Computed values

a free-standing (001) film of 6 cation layers cut from anatase (I41/amd) TiO2, at +2% biaxial strain, bare; HSE06 on r2SCAN+rVV10 geometries (remark: not checked against measurements; these methods wrongly put other TiO2 phases below rutile); energy relative to the bulk rutile (P42/mnm) phase without strain 293.7 meV per cation; energy of the equally strained crystal that it was cut from relative to the bulk rutile (P42/mnm) phase without strain -53.1 meV per cation